DFT results

D011 nickel trialuminide, Ga_Ni center, 1-in-8 replacement | r2SCAN meta-GGA | near-Fermi-level density of states (DOS, window half-width ≈ 0.4 eV) 0.250 states/eV per atom
FePdSb4 (010) (space group P21/c, #14), d_slab = 6.4 Å | r2SCAN meta-GGA (remark: doubtful: the cells may differ in a second way, such as a distortion that only some of them made, so their differences needn't come from the stated change) | workfunction 4.6 eV